First-principles data

When a pair made of substitutional Pt and substitutional Sn in c-Si (charge +1, spin 1/2, about Cs symmetry, nucleus: Si with 4 Si at 2.34 to 2.36 Å, 6.14 Å from the atom with the most spin, mean of 2 alike) is calculated with HSE06 (remark: the isotropic part lacks core polarization), the ²⁹Si HFC A$_{xx}$ (principal value of smallest magnitude) is -14.2 MHz, the intermediate-magnitude principal value of the ²⁹Si hyperfine tensor is -15.1 MHz and the largest-magnitude principal value of the ²⁹Si hyperfine tensor is -30.4 MHz.

We ran ωB97M-V//r2SCAN+rVV10 on the etch step (*Ge)3GeCl + H2O(g) → (*Ge)2GeCl(OH) + *GeH (H2O breaking the Ge-Ge back bond) on Ge(111) with every top Ge atom bearing a single H (1.25 nm² cell) (remark: not checked against measurements) and found that its E$_{ads}$ before reaction (negative = bound) is -0.21 eV and its product energy with respect to the separated reactants is 0.81 eV.

We ran HISS on a gallium vacancy near the interface of an Al$_2$O$_3$ layer on the Ga-terminated GaAs(001) surface (9.0 Å into the GaAs from interface 2, the lower cation-terminated (001) face of GaAs against Al2O3, at a site bonded to 4 As) (remark: one site in one model; the defect moves or rebonds away from this site; not converged with the cell's size; the same calculation in HSE06 missed its lab check) and found that its U_eff = E(q+1) + E(q−1) − 2E(q) at q = 0 is -1.13 eV and its U_eff = E(q+1) + E(q−1) − 2E(q) at q = -1 is 0.54 eV.

When an O atom (bonded to 4 In; 3.97 Å from the defect) at an O vacancy (charge +2; the missing O was bonded to 3 In; nearest metals In at 2.2 Å, In at 2.4 Å, In at 2.6 Å, In at 3.0 Å and In at 3.4 Å) in glassy In$_2$O$_3$ is calculated with HSE06 on r2SCAN geometries (remark: such values missed their lab check; a learned potential made the glass), the electric quadrupole coupling constant C_Q of the O-17 nucleus is 2.11 MHz.

When gaseous AlMe(OMe)2 (name: dimethoxo(methyl)aluminium) is calculated with binary-encounter-Bethe (BEB) theory on Hartree-Fock orbitals with an ωB97M-V threshold (remark: not checked against measurements), the total electron-impact ionization cross section Q$_{ion}$(12 eV) is 0.213 Å² and the total electron-impact ionization cross section Q$_{ion}$(15 eV) is 1.32 Å².

When aqueous-phase scission of the indium–phosphorus bond in In(OH)$_2$(H$_2$O)-PH$_2$ (a molecular model for InP) by the OH⁻ ion (3 further explicit waters, etchant at 1 mol/L, hydrolysis) is calculated with ωB97M-V/SMD//B3LYP-D4 (remark: this method missed its lab check; includes the metal's uptake of water; the metal may hold too few waters), the ΔG$_{rel}$ of the first saddle point vs. separated reactants, In-P bond breaking, 25 °C is 67.0 kJ/mol and the relative Gibbs energy of the intermediate with respect to the separated reactants, with the bond broken and no new group other than water on the metal, at 25 °C is 54.2 kJ/mol.

When a pair made of B on the N site and Mg on the B site in h-BN (P6$_3$/mmc) (at the measured lattice, charge 0, spin 1/2, about C1 symmetry, nucleus: B with 2 B at 1.60 to 1.61 Å, part of the defect and with the most spin) is calculated with HSE06, the nuclear quadrupole coupling constant of ¹¹B is -5.83 MHz, the quadrupole asymmetry parameter is 0.72, the Voronoi spin population of the atom is 0.544 electrons, the s-projected spin magnetization within the atom's PAW sphere is 0.040 electrons and the spin-up minus spin-down p occupation in the atom's PAW sphere is 0.250 electrons.

When gaseous chd (name: 1,3-cyclohexadiene) is calculated with G0W0@ωB97X-D3(BJ)//ωB97X-D3(BJ), the IE of occupied level 7, numbered from the top with degenerate levels merged is 14.4 eV, the IE of occupied level 8, numbered from the top with degenerate levels merged is 14.4 eV, the IE of occupied level 9, numbered from the top with degenerate levels merged is 15.3 eV, the IE of occupied level 10, numbered from the top with degenerate levels merged is 16.6 eV, the IE of occupied level 11, numbered from the top with degenerate levels merged is 17.1 eV and the IE of occupied level 12, numbered from the top with degenerate levels merged is 19.3 eV.

When a pair made of N on the O site and N on the O site in m-HfO$_2$ (on the O site with 3 Hf neighbours at a mean 2.08 Å and the O site with 3 Hf neighbours at a mean 2.08 Å, net spin 1 μB at charge +3 and 2 μB at charge +2, in a metastable form at charge +3) is calculated with HSE06 (remark: it has rearranged away from the named sites; the spin is unsure; the host also self-traps holes; such energies were too low in their lab check), the E$_{em}$ for hole capture at q = +2 (vertical, if radiative) is 0.60 eV and the vertical hole photoionization energy of the defect in charge state +3 is 3.28 eV.

We ran rev-vdW-DF2 on r2SCAN+rVV10 geometries on one Ar atom in Y$_2$O$_3$ with an amorphous structure (at one cell's bottleneck, centred 1.89 Å from the nearest atom of the undisturbed glass, closest contact Ar to O 2.43 Å) (remark: not checked against measurements; a learned potential made the glass; bonds of the glass change; the gas only turns or shifts at the saddle; the barrier is only a lower bound for its path; a lower path may be missing) and found that its permeation activation energy E$_P$ (maximum along the most favorable pathway through the glass, measured from the free gas) is 4.02 eV and its E$_{TS}$ − E$_{min}$ for diffusion (TS: highest point of the easiest path through the glass, min: lowest-energy site) is 2.83 eV.

When La on Zn's site in ZnInGaO4 (R3m) (ordered model, charge +1) is calculated with HSE06 (partly with r2SCAN force constants) + T-matrix (remark: not checked against measurements; the defect's scattering is probably a little low; a charged defect's resonance can depend on the cell's size; the real, disordered material conducts heat much less well), the lowest resonant phonon-scattering frequency, sharp or broad, from the scattering phase shifts is 1.9 THz.

We ran ωB97X-D3(BJ) on the insertion ScBr$_3$(g) + SiHCl(g) → Sc(SiHBrCl)Br$_2$(g) (remark: a species has a lower isomer; the bond is only partly broken in the product) and found that its net atomic charge of Sc in the product from Hirshfeld population analysis is 0.40 e and its net atomic charge of Si in the product from Hirshfeld population analysis is 0.19 e.

We ran LAK with a full core hole on r2SCAN geometries on an O atom (neighbours Zn at 1.95 Å (which has 4 O), Zn at 1.98 Å (4 O), In at 2.13 Å (5 O), Zn at 2.21 Å (4 O); 2.35 Å from the defect) at an O vacancy (charge +2; the missing O was bonded to 2 In and 2 Zn; nearest metals In at 2.2 Å, Zn at 2.5 Å, Zn at 2.5 Å, Zn at 2.9 Å and Zn at 3.2 Å) in amorphous In-Ga-Zn-O (In:Ga:Zn = 5:1:6) (1 eV broadening, energy scale calibrated to ZnO's measured peak) (remark: not checked against measurements; a learned potential made the glass; includes a lasting rearrangement of the glass) and found that its absolute height of the 1st of 2 peaks in the oxygen K-edge absorption spectrum is 1.37 Mb and its peak absorption cross section at the oxygen K edge (2nd peak out of 2) is 0.48 Mb.

We ran HSE06 on r2SCAN geometries on an O atom (bonded to 2 Ga at 1.79 Å) in amorphous Ga-Zn oxide (Ga:Zn = 5:1) (defect-free, quenched sample 8) (remark: such values missed their lab check; a learned potential made the glass; the sign means little, as η is near 1) and found that its electric quadrupole coupling constant C_Q of the O-17 nucleus is 4.53 MHz.

We ran r²SCAN on Ti-doped GaN (P63mc, 2.78% of Ga sites substituted, 1.2×10²¹ cm⁻³) (periodic array of neutral dopants, at the undoped r2SCAN lattice, a competing form, site symmetry 3m) (remark: not checked against measurements) and found that its energy relative to the preferred form with site symmetry m is 0.09 eV, its mean radius R$_1$ of the first coordination shell of Ti is 1.984 Å, its minimum nearest-neighbour distance of Ti is 1.978 Å, its longest Ti nearest-neighbor bond length is 2.002 Å, its shift of Ti away from its nominal lattice site is 0.03 Å and its supercell magnetic moment per dopant atom is 0.79 μB.

When a pair made of Y on the Ge site and the O vacancy in α-quartz GeO$_2$ (P3$_1$21) (charge 0, spin 1/2, about C1 symmetry, nucleus: O with 2 Ge at 1.79 to 1.82 Å and 1 Y at 2.62 Å, part of the defect, 1.82 Å from the atom with the most spin) is calculated with DD-PBE0 on HSE06 geometries (remark: this charge is never the stable one), the a$_{iso}$(¹⁷O) is -59.1 MHz, the ¹⁷O anisotropic HFCC A$_{aniso}$ (A∥ = A$_{iso}$ + 2A_aniso) is -21.2 MHz, the ¹⁷O nuclear quadrupole coupling e²Qq/h is 6.92 MHz and the Voronoi spin population of the atom is 0.124 electrons.

We ran ωB97M-V/SMD//B3LYP-D4 on the second transition state in the aqueous cleavage of the Si-Si bond of SiF$_3$-SiH$_3$ (a cluster model of silicon) by NH$_2$O⁻ (3 further explicit waters, etchant at 1 mol/L, associative path; at this point: Si-O forms and H transfer) and found that its WBI of the Si–Si bond to the leaving group is 0.88, its IAO charge on the central Si atom is 1.60 e, its intrinsic atomic orbital (IAO) charge of the departing silicon is 0.28 e and its Si-O Wiberg bond order (forming bond) is 0.13.

We ran LDA on a parallel bilayer of CdI2-type ZnCl2 on PtS2 sliding from AbC AbC to AbC BcA stacking (sites lettered from the bottom, anions in capitals, strained to a common lattice) (remark: not checked against measurements) and found that its peak interlayer shear stress (out of AbC BcA stacking) is 301 MPa.

When conversion of one W(CH$_3$)$_6$(g) with 12 O$_3$(g) to W(s), releasing 6 CO$_2$(g), 9 H$_2$(g) and 12 O$_2$(g) is calculated with ωB97M(2) with measured sublimation enthalpies (remark: the same calculation in ωB97M-V missed its lab check), the ΔH$_r$ at 298 K is -48.50 eV.

We ran PBEsol on HSE06 geometries on Ni on the Si site in Si$_2$N$_2$O (Cmc2$_1$) (charge -2, spin 1, about C1 symmetry, nucleus: Ni with 1 O at 1.88 Å and 3 N at 1.93 to 1.96 Å, part of the defect and with the most spin) (remark: transition-metal guests' couplings missed their lab check; the orbital term is left out, and may be large) and found that its dipolar hyperfine parameter T for ⁶¹Ni (A$_∥$ = A$_{iso}$ + 2T) is 13.3 MHz.

When Rh on the Si site in Mo$_3$Si (Pm$\bar{3}$n) (rich limits set by the pure elements or spontaneous vacancies, ignoring other compounds) is calculated with optB86b-vdW on r2SCAN geometries (remark: not checked against measurements), the Rh impurity formation energy in the Mo-rich limit, referenced to bulk Rh is -0.03 eV and the Rh impurity formation energy in the Si-rich limit, referenced to bulk Rh is 1.19 eV.

When an O atom (bonded to 4 Hf at 2.07 to 2.34 Å; 2.4 Å from the defect's centre; 6.1 Å into the amorphous HfO2 from the other interface) at an O vacancy (charge 0; 6.2 Å into the amorphous HfO2 from the interface) in a stack of single-layer WS$_2$ with an amorphous HfO$_2$ overlayer is calculated with HSE06 on HSE06+D3(BJ) geometries (remark: one small model of the interface), the ground-state IAO charge of O is -0.77 e.

We ran HSE06 on r2SCAN geometries on an In atom (bonded to 6 O; 2.96 Å from the defect) at interstitial H (charge -1; as a hydroxyl; nearest metals Zn at 2.2 Å, Zn at 2.4 Å, Zn at 2.5 Å, In at 3.0 Å and In at 3.1 Å) in amorphous In-Ga-Zn-O (In:Ga:Zn = 3:2:1) (remark: such values missed their lab check, which had only other elements; a learned potential made the glass; the structure isn't a minimum in HSE06; it may ionize in a larger cell; metals trap two of the electrons, and in HSE06 such forms are almost never as stable as charge +1; the sign means little, as η is near 1) and found that its ¹¹⁵In quadrupole coupling C_Q (eQV_zz/h) is 229 MHz.

We ran PBEsol on r2SCAN geometries on Ir interstitial in a-Al$_2$SiO$_5$ (charge -1, Fermi level at mid-gap, mean over cells' lowest sites) (remark: not checked against measurements; a learned potential made the glass) and found that its solution energy with bulk iridium as the reference state is 4.49 eV and its solution energy relative to a free iridium atom is -3.89 eV.

We ran HSE06 on Ir on the Al site in ordered In$_{0.5}$Al$_{0.5}$P (P$\bar{4}$m2) (remark: a lower state may be missing) and found that its free-to-bound emission linewidth at 300 K (hole capture in charge state -1) is 0.25 eV.

We ran r2SCAN on r2SCAN+rVV10 geometries on intact adsorbed iPrOH on amorphous Si3N4 with 4.3 NH2 and 4.3 NH per nm² (coverage 0.86 per nm²) (remark: one small patch, and a learned potential made the glass; the surface is metastable, as it has a lower form) and found that its adsorbate-induced vacuum level shift relative to the adsorbate-free surface is 0.04 eV.

We ran HSE06 on r2SCAN geometries on the O atom (of those within 4 Å) whose 1s level changes most at an O vacancy (charge 0) in amorphous In-Ga-Zn oxide (In:Ga:Zn = 2:3:1) (remark: such values missed their lab check; a learned potential made the glass; some sites may ionize in a larger cell; some sites include a lasting rearrangement of the glass) and found that its mean absolute nuclear quadrupole coupling constant C_Q of oxygen-17 across 32 sites is 4.23 MHz, its ¹⁷O C_Q magnitude (min of 32 sites) is 1.11 MHz, its upper end of the range of ¹⁷O C_Q magnitudes across 32 sites is 5.86 MHz, its 1σ variation over 32 sites in the unsigned ¹⁷O NMR quadrupolar coupling C_Q is 1.17 MHz, its mean abs(C_Q) of ¹⁷O bonded to 2 In and 1 Ga (6 sites) is 4.62 MHz and its mean ¹⁷O abs(C_Q), 3 sites bonded to 2 In, 1 Ga and 1 Zn is 2.37 MHz.

We ran optB88-vdW//rev-vdW-DF2 on surface decomposition of CHCHNH* to CHCHN* + H* on the Al termination of Ni$_2$Al$_3$(10$\bar{1}$1) (remark: not checked against measurements) and found that its reaction energy for separately adsorbed reactants and products is 0.02 eV.

When a C atom (in C5HF6O2, which has no bond to the surface; bonded to O and 2 C; one of 2 alike) of reacted hexafluoroacetylacetone (enol) (split into C5HF6O2 (with no bond to the surface) and H (on O)) on hydroxylated α-Al2O3(0001), with 15.3 bridging OH per nm² (coverage 0.73 per nm²) is calculated with HSE06 ΔSCF on r2SCAN+rVV10 geometries (remark: not checked against measurements; other products may be lower; less sure, as electrons probably drifted into a level that the hole pulls down), the core-level C 1s binding-energy shift (relative to C bonded to O and 2 C in gaseous Hhfac, a mean over 2 such atoms) is -2.75 eV.

We ran r²SCAN on an O atom (bonded to 3 In; to 4 In without the defect; 1.88 Å from the defect) at interstitial H (charge +1; as a hydroxyl; nearest metals In at 2.6 Å, In at 2.6 Å, In at 2.6 Å, In at 2.8 Å and In at 3.4 Å) in amorphous In-Zn mixed oxide with a molar In-to-Zn ratio of 5:1 (remark: not checked against measurements; a learned potential made the glass; without the cell's charged background, about 0.2 eV higher per unit of positive charge; with the core hole its sign may differ) and found that its initial-state O 1s core-level binding energy shift relative to the O average in the defect-free film is -0.10 eV and its defect-induced initial-state shift in the O 1s binding energy of the same atom is 0.12 eV.

When interstitial Ni in MgO (Fm-3m) (neutral) is calculated with PBEsol (partly with r2SCAN force constants) + T-matrix (remark: not checked against measurements; rough, as an atom is too loosely held to be harmonic), the lowest resonant phonon-scattering frequency, sharp or broad, from the scattering phase shifts is 1.3 THz.

When an O atom (bonded to 2 Si at 1.64 to 1.66 Å with an angle of 123°; 2.8 Å from the defect's centre; 3.2 Å into the amorphous SiO2 from the electrode's outer plane) at N on O's site (1.5 Å outside the electrode's outer plane) in a stack of sandwich of non-crystalline SiO$_2$ between molybdenum (110) slabs enriched in oxygen by 1.8 atoms per nm² is calculated with PBEsol ΔSCF on r2SCAN geometries (remark: atoms' shifts narrowly missed their lab check; one small model of the interface; the stack has a lower, rebuilt form; the shift's zero is unsure by a few tenths of an eV), the O 1s core-level shift (CLS) referenced to the average binding energy 3 to 5.5 Å from the metal in amorphous SiO$_2$ with the defect absent is -0.50 eV, the frozen-orbital (initial-state) contribution to the O 1s BE shift relative to the mean line of defect-free amorphous SiO$_2$ at 3–5.5 Å from the metal is 0.19 eV and the total minus initial-state O 1s binding-energy shift, both referenced to the average 3–5.5 Å from the metal in amorphous SiO$_2$ without the defect is -0.69 eV.